[PBEsol ΔSCF on HSE06 geometries] nitrided SiO2 on the polar faces of 4H-SiC, C atom (bonded to 1 H at 1.09 Å and 3 Si at 1.98 to 2.01 Å; 4.8 Å from the defect's centre; 0.5 Å into the amorphous SiO2 from the interface at the Si face (0001) of 4H-SiC) at interstitial H (charge -1; 5.3 Å into the amorphous SiO2 from the interface at the Si face (0001) of 4H-SiC) in a stack (remark: atoms' shifts narrowly missed their lab check; one small model of the interface; atoms move off their sites): core-level C 1s binding-energy shift (relative to the same atom without the defect) = -0.25 eV, initial-state part of the C 1s shift (relative to the same atom without the defect) = -0.27 eV, final-state (screening) part of the C 1s shift (relative to the same atom without the defect) = 0.02 eV
[RPBE ΔSCF on r2SCAN+rVV10 geometries] TiN(100) (clean surface), C atom (bonded to 3 H and Si; one of 3 alike) of intact adsorbed SiHMe3, surface coverage 0.86 nm⁻² (remark: not checked against measurements; the hole is probably overscreened in this small cell): core-level C 1s binding-energy shift (relative to C bonded to 3 H and Si in gaseous SiHMe3, after adding the adsorbate-free surface's work function) = -1.67 eV
[HSE06 ΔSCF on r2SCAN+rVV10 geometries] monoclinic ZrO2(-111) hydroxylated to 4.5 bridged OH groups/nm², C atom (in C5H7O2; bonded to 3 H and C; one of 2 alike) of reacted acetylacetone (enol) (split into C5H7O2 (on Zr) and H (on O)), surface coverage 0.75 nm⁻² (remark: not checked against measurements; other products may be lower): core-level C 1s binding-energy shift (relative to C bonded to 3 H and C in gaseous Hacac, 1.49 Å from its heavy neighbour) = -1.33 eV
[PBEsol ΔSCF on r2SCAN+rVV10 geometries] (101) surface of α-cristobalite SiO2 with a single-silanol density of 4.9 nm⁻², C atom (in C2H7O3Si; bonded to 3 H and O; one of 2 alike) of the adsorbed product of the step O-Si(nPr)(OMe)2* + H2O → O-Si(OH)(OMe)2* + C3H8 (earlier: Si(nPr)(OMe)3 binds at O-H and loses OMe as MeOH), surface coverage 0.61 nm⁻² (remark: not checked against measurements; the product may have lower forms): core-level C 1s binding-energy shift (relative to C bonded to 3 H and O in gaseous Si(nPr)(OMe)3) = -0.19 eV
[RPBE ΔSCF on r2SCAN+rVV10 geometries] H/Ru(0001) (1 ML, fcc hollow), C atom (in C11H24N3Zr, which has no bond to the surface; bonded to 3 H and N; C-N 1.44 Å) of reacted ZrCp(NMe2)3 (turned into C11H24N3Zr (with H from the slab, with no bond to the surface)), surface coverage 0.99 nm⁻² (remark: not checked against measurements; other products may be lower; the hole is probably overscreened in this small cell; a charge-transfer final state, so the main line may lie higher): core-level C 1s binding-energy shift (relative to C bonded to 3 H and N in gaseous ZrCp(NMe2)3, after adding the adsorbate-free surface's work function) = 0.48 eV
[r2SCAN ΔSCF on r2SCAN+rVV10 geometries] RuAl(110) (clean surface), C atom (bonded to H, 2 C and Ru, and to Ru of the surface) of intact adsorbed Ru(EtCp)2, surface coverage 1.00 nm⁻² (remark: not checked against measurements; partly dissociated, with a bond stretched by over 18%; at best metastable, as a reacted form is lower): core-level C 1s binding-energy shift (relative to C bonded to H, 2 C and Ru in gaseous Ru(EtCp)2, 1.43, 1.43 and 2.18 Å from its heavy neighbours, after adding the adsorbate-free surface's work function) = -0.26 eV, initial-state part of the C 1s shift (relative to C bonded to H, 2 C and Ru in gaseous Ru(EtCp)2, 1.43, 1.43 and 2.18 Å from its heavy neighbours, after adding the adsorbate-free surface's work function) = 2.19 eV, final-state (screening) part of the C 1s shift (relative to C bonded to H, 2 C and Ru in gaseous Ru(EtCp)2, 1.43, 1.43 and 2.18 Å from its heavy neighbours, after adding the adsorbate-free surface's work function) = -2.45 eV
[PBEsol ΔSCF on r2SCAN+rVV10 geometries] bare NiAl(110), C atom (bonded to 3 F, and to Al of the surface) of intact adsorbed CF3, coverage 1.08 per nm² (remark: not checked against measurements; at best metastable, as a reacted form is lower): core-level C 1s binding-energy shift (relative to C bonded to 4 H in gaseous CH4, after adding the adsorbate-free surface's work function) = 2.99 eV
[r2SCAN ΔSCF on r2SCAN+rVV10 geometries] adsorbate-free Ir(111), C atom (in C5H5Ru; bonded to H, 2 C and Ru; one of 5 alike) of the adsorbed product of the step RuCp2 → Ru(C5H5)* + C5H5*, surface coverage 0.98 nm⁻² (remark: not checked against measurements; the product may have lower forms): core-level C 1s binding-energy shift (relative to C bonded to H, 2 C and Ru in gaseous RuCp2, after adding the adsorbate-free surface's work function) = 0.00 eV, initial-state part of the C 1s shift (relative to C bonded to H, 2 C and Ru in gaseous RuCp2, after adding the adsorbate-free surface's work function) = 2.16 eV, final-state (screening) part of the C 1s shift (relative to C bonded to H, 2 C and Ru in gaseous RuCp2, after adding the adsorbate-free surface's work function) = -2.16 eV
[r2SCAN ΔSCF on r2SCAN+rVV10 geometries] adsorbate-free W(110), C atom (bonded to H, 2 C and Hf; one of 5 alike) of intact adsorbed HfCp(NMe2)3, surface coverage 0.88 nm⁻² (remark: not checked against measurements; the hole is probably overscreened in this small cell; a charge-transfer final state, so the main line may lie higher): core-level C 1s binding-energy shift (relative to C bonded to H, 2 C and Hf in gaseous HfCp(NMe2)3, after adding the adsorbate-free surface's work function) = 0.18 eV, final-state (screening) part of the C 1s shift (relative to C bonded to H, 2 C and Hf in gaseous HfCp(NMe2)3, after adding the adsorbate-free surface's work function) = -1.71 eV
[HSE06 ΔSCF on r2SCAN+rVV10 geometries] H/Si0.5Ge0.5(100)-(2×1) with two H per dimer, one on each atom, C atom (in C2H5Zn; bonded to 3 H and C) of reacted ZnEt2 (split into C2H5Zn (on Ge) and C2H5 (on Si)), surface coverage 0.82 nm⁻² (remark: not checked against measurements; one random arrangement of the alloy; other products may be lower): core-level C 1s binding-energy shift (relative to C bonded to 3 H and C in gaseous ZnEt2) = -0.65 eV
[PBEsol ΔSCF on r2SCAN+rVV10 geometries] CoSi2(111) (bare, Si-Co-Si termination), C atom (bonded to O and Co; C-O 1.14 Å, C-Co 1.75 Å) of intact adsorbed Co(CO)3(NO), surface coverage 0.91 nm⁻² (remark: not checked against measurements; at best metastable, as a reacted form is lower): core-level C 1s binding-energy shift (relative to C bonded to O and Co in gaseous Co(CO)3(NO), after adding the adsorbate-free surface's work function) = -2.11 eV
[RPBE ΔSCF on r2SCAN+rVV10 geometries] clean (100) facet of the cubic polymorph of TaN (distorted structure), C atom (in C3H9Si; bonded to 3 H and Si; C-Si 1.89 Å; one of 2 alike) of reacted SiMe3(NHSiMe3) (split into C3H10NSi (on Ta) and C3H9Si (on Ta)), surface coverage 0.65 nm⁻² (remark: not checked against measurements; the thin slab distorts; the surface is metastable, as it has a lower form; the slab is probably too thin, so it may be 0.4 eV off; other products may be lower): core-level C 1s binding-energy shift (relative to C bonded to 3 H and Si in gaseous SiMe3(NHSiMe3), after adding the adsorbate-free surface's work function) = -1.97 eV
[HSE06 ΔSCF on r2SCAN+rVV10 geometries] clean Ge(100)-p(2×2) surface with asymmetric dimers, C atom (in C9H24HfN3; bonded to 3 H and N; one of 3 alike) of the adsorbed product of the step Hf(NEtMe)4 → Hf(NEtMe)3* + NEtMe*, surface coverage 0.78 nm⁻² (remark: not checked against measurements; the product may have lower forms): core-level C 1s binding-energy shift (relative to C bonded to 3 H and N in gaseous Hf(NEtMe)4) = -0.22 eV
[r2SCAN ΔSCF on r2SCAN+rVV10 geometries] bare α-Al2O3(0001), C atom (bonded to 3 H and Al, and to Al of the surface; one of 2 alike) of intact adsorbed AlMe2Cl, coverage 0.73 per nm² (remark: not checked against measurements): core-level C 1s binding-energy shift (relative to C bonded to 3 H and Al in gaseous AlMe2Cl) = -0.39 eV, initial-state part of the C 1s shift (relative to C bonded to 3 H and Al in gaseous AlMe2Cl) = 0.63 eV, final-state (screening) part of the C 1s shift (relative to C bonded to 3 H and Al in gaseous AlMe2Cl) = -1.02 eV
[PBEsol ΔSCF on r2SCAN+rVV10 geometries] bare Mo(110), C atom (in CO; bonded to O, and to 3 Mo of the surface) of the adsorbed product of the step CoCp(CO)2 → Co(C5H5)(CO)* + CO*, coverage 0.89 per nm² (remark: not checked against measurements; the product may have lower forms): core-level C 1s binding-energy shift (relative to C bonded to O and Co in gaseous CoCp(CO)2, after adding the adsorbate-free surface's work function) = -3.38 eV
[r2SCAN ΔSCF on r2SCAN+rVV10 geometries] hydroxylated m-HfO2(-111) slab with 2.3 singly coordinated and 2.3 bridge-bonded OH groups per nm² of surface, C atom (bonded to 3 H and C; 1.6 Å above the adsorbate-free surface's top heavy atom) of intact adsorbed ZnEt2, surface coverage 0.76 nm⁻² (remark: not checked against measurements): core-level C 1s binding-energy shift (relative to C bonded to 3 H and C in gaseous ZnEt2) = -0.88 eV, initial-state part of the C 1s shift (relative to C bonded to 3 H and C in gaseous ZnEt2) = 0.30 eV, final-state (screening) part of the C 1s shift (relative to C bonded to 3 H and C in gaseous ZnEt2) = -1.18 eV
[RPBE ΔSCF on r2SCAN+rVV10 geometries] adsorbate-free Rh(111), C atom (in C10H10Co2O4; bonded to O and Co, and to Rh of the surface) of reacted dicobalt hexacarbonyl tert-butylacetylene (split into C10H10Co2O4 (on Rh) and 2 × CO (on Rh)), surface coverage 1.01 nm⁻² (remark: not checked against measurements; other products may be lower): core-level C 1s binding-energy shift (relative to C bonded to O and Co in gaseous CCTBA, after adding the adsorbate-free surface's work function) = -2.73 eV
[RPBE ΔSCF on r2SCAN+rVV10 geometries] clean NiSi(010) (Pnma setting, b the shortest axis), C atom (in C2H5; bonded to 2 H and C, and to Si of the surface; one of 2 alike) of reacted GaEt3 (split into C2H5Ga (on Ni) and 2 × C2H5 (on Si)), surface coverage 0.89 nm⁻² (remark: not checked against measurements; the thin slab distorts; the surface is metastable, as it has a lower form; other products may be lower): core-level C 1s binding-energy shift (relative to C bonded to 2 H, C and Ga in gaseous GaEt3, after adding the adsorbate-free surface's work function) = -1.13 eV
[r2SCAN ΔSCF on r2SCAN+rVV10 geometries] bare β-Ga2O3(010), C atom (in C2H6N; bonded to 3 H and N; one of 2 alike) of the adsorbed product of the step SiMe3(NMe2) → SiMe3* + NMe2*, coverage 0.73 per nm² (remark: not checked against measurements; the surface is metastable, as it has a lower form; the product may have lower forms): core-level C 1s binding-energy shift (relative to C bonded to 3 H and N in gaseous SiMe3(NMe2)) = -0.08 eV, initial-state part of the C 1s shift (relative to C bonded to 3 H and N in gaseous SiMe3(NMe2)) = 1.14 eV, final-state (screening) part of the C 1s shift (relative to C bonded to 3 H and N in gaseous SiMe3(NMe2)) = -1.22 eV
[r2SCAN ΔSCF on r2SCAN+rVV10 geometries] adsorbate-free Pt(111), C atom (in C3H9Si; bonded to 3 H and Si; one of 3 alike) of the adsorbed product of the step SiMe3(NMe2) → SiMe3* + NMe2*, surface coverage 0.94 nm⁻² (remark: not checked against measurements; the program warned about the relaxation's electronic state; the product may have lower forms): core-level C 1s binding-energy shift (relative to C bonded to 3 H and Si in gaseous SiMe3(NMe2), after adding the adsorbate-free surface's work function) = -0.80 eV, initial-state part of the C 1s shift (relative to C bonded to 3 H and Si in gaseous SiMe3(NMe2), after adding the adsorbate-free surface's work function) = 1.25 eV, final-state (screening) part of the C 1s shift (relative to C bonded to 3 H and Si in gaseous SiMe3(NMe2), after adding the adsorbate-free surface's work function) = -2.05 eV
[PBEsol ΔSCF on r2SCAN+rVV10 geometries] bare non-crystalline InGaZnO4, C atom (bonded to 2 H, C and Al; C-C 1.54 Å, C-Al 1.95 Å) of intact adsorbed AlEt3, surface coverage 0.86 nm⁻² (remark: not checked against measurements; one small patch, and a learned potential made the glass; at best metastable, as a reacted form is lower): core-level C 1s binding-energy shift (relative to C bonded to 2 H, C and Al in gaseous AlEt3) = -0.55 eV
[PBEsol ΔSCF on r2SCAN geometries] HfO4Zr (space group Pc, monoclinic), complex formed by a C dopant on an O site and an interstitial H atom, polar orthorhombic phase, Hf and Zr in alternate (001) planes, charge -1, on the O site with 2 Hf at 2.12 to 2.24 Å and 2 Zr at 2.15 to 2.26 Å, atom: C with 1 H at 1.10 Å, 2 Hf at 2.18 to 2.20 Å, 2 Zr at 2.20 to 2.22 Å and 6 O at 2.62 to 2.82 Å, part of the defect (remark: such values missed their lab check): core-level C 1s binding-energy shift (relative to C on O's site at charge -2) = 0.98 eV
[r2SCAN ΔSCF on r2SCAN+rVV10 geometries] TiSi2(001) (Strukturbericht C54, clean surface), C atom (bonded to H and 2 C; one of 2 alike) of intact adsorbed MgCp2, surface coverage 0.64 nm⁻² (remark: not checked against measurements; the thin slab distorts; the surface is metastable, as it has a lower form; partly dissociated, with a bond stretched by over 18%): core-level C 1s binding-energy shift (relative to C bonded to H, 2 C and Mg in gaseous MgCp2, after adding the adsorbate-free surface's work function) = -1.91 eV, initial-state part of the C 1s shift (relative to C bonded to H, 2 C and Mg in gaseous MgCp2, after adding the adsorbate-free surface's work function) = 0.23 eV, final-state (screening) part of the C 1s shift (relative to C bonded to H, 2 C and Mg in gaseous MgCp2, after adding the adsorbate-free surface's work function) = -2.14 eV
[PBEsol ΔSCF on r2SCAN+rVV10 geometries] AlN(10-10) (clean surface), C atom (bonded to 3 H and Al) of intact adsorbed AlMe2Cl, surface coverage 1.08 nm⁻² (remark: not checked against measurements; at best metastable, as a reacted form is lower): core-level C 1s binding-energy shift (relative to C bonded to 3 H and Al in gaseous AlMe2Cl) = -1.18 eV